Within PBE, monoclinic Fe2CuPtNi4 (space group P2/m) ((2+2) SL) is found to have a mean distance from Pt to its 12 nearest neighbours of 2.594 Å and a mean distance from Cu to its 12 nearest neighbours of 2.551 Å.